α-beryllia
functional: HSE06
calculated band gap: 9.64 eV
lab value: band gap = 10.5 eV

CdGa4As4S [R3m]
functional: HSE06
calculated band gap: 1.24 eV

Zn8Al15VO32 [R-3m]
functional: r²SCANh
calculated band gap: 2.54 eV

PbGa2I6 [R3]
functional: HSE06
calculated band gap: 2.88 eV

Y8CrNi8Bi7 [F-43m]
functional: HSE06
calculated band gap: 0.00 eV

SbAsS3 [Pnma]
functional: HSE06
calculated band gap: 1.28 eV
lab value: SbAsS3 (amorphous): optical gap = 1.87 eV (film, 298 K, indirect allowed Tauc fit, after 532 nm laser illumination, optical transmission)

BeAl2SiN4 [Pc]
functional: HSE06
calculated band gap: 6.42 eV

ytterbium(II) bromide [Pbca]
functional: r²SCAN
calculated band gap: 1.07 eV

AgAl3As2Se2 [P-4m2]
functional: HSE06
calculated band gap: 2.06 eV

MgSb2O4 [P42/mbc]
functional: HSE06
calculated band gap: 3.42 eV

Ba3Hg2O [Cmcm]
functional: r²SCAN+rVV10
calculated band gap: 0.00 eV

LiBeP [F-43m]
functional: HSE06
calculated band gap: 1.76 eV

Li3MgPt2 [Fmmm]
functional: r²SCAN+rVV10
calculated band gap: 0.00 eV

La2Cu5Ga3 [Ibam]
functional: r²SCAN
calculated band gap: 0.00 eV

Zn3BeTe4 [I-42m]
functional: G0W0 with spin-orbit coupling
calculated band gap: 2.83 eV

NaGeSbO5 [C2/c]
functional: DD-r²SCANH with spin-orbit coupling
calculated band gap: 5.84 eV

Ba7Sr8Ca(O2)16 [P1]
functional: r²SCAN0
calculated band gap: 6.16 eV

Sr3HfO5 [I4/mcm]
functional: r²SCANh
calculated band gap: 3.93 eV

ilmenite cadmium metastannate
functional: r²SCAN
calculated band gap: 1.78 eV
lab value: band gap = 3.07 eV (ilmenite)

Ca4Ta6O19 [I23]
functional: HSE06
calculated band gap: 4.33 eV

In7AlAs8 [F-43m]
functional: r²SCAN
calculated band gap: 0.36 eV

SrAlSiN3 [Cc]
functional: DD-r²SCANH with spin-orbit coupling
calculated band gap: 5.43 eV

Ga2BiSb [I-42d]
functional: PBEsol
calculated band gap: 0.00 eV

ScHf5N6 [R-3m]
functional: r²SCAN
calculated band gap: 0.00 eV